Mo3P4 (No. 187) / r2SCAN meta-GGA / Mo d-band centre (occupied states only) -3.48 eV
Mo2P3 (P-6m2) / r2SCAN meta-GGA / Mo d-band centre (occupied states only) -3.48 eV